Calculated properties

At the DFT-PBEsol level, the (001) face of rock-salt MgS (film thickness 7.8 Å) shows a surface energy σ of 0.51 J/m². At the DFT-PBE level, the (10-11) face of ilmenite-type TiZnO3 (R-3) (film thickness 8.4 Å) shows a valence band maximum below the vacuum level of 6.67 eV. At the DFT (LDA) level, the (010) surface of GeSi4C (Cm) (3.6 Å film) shows an electron affinity of 4.38 eV. According to optB88-vdW, a sheet of Sb4Se3S3 (P2/m) (1 layer) has a formation energy per atom of -0.29 eV atom⁻¹.